According to RPBE, Hf2AlSi (Amm2, no. 38) has a RPBE adsorption energy of H of -0.649 eV.